Calculated properties

formula  symmetry  functional  result
tetragonal lead titanium oxide  -  DD-r2SCANH with spin-orbit coupling  excess of the least direct gap over the band gap by DD-r2SCANH 0.80 eV
Mn3In2Cl8  R-3m  HSE06  computed least direct gap 3.87 eV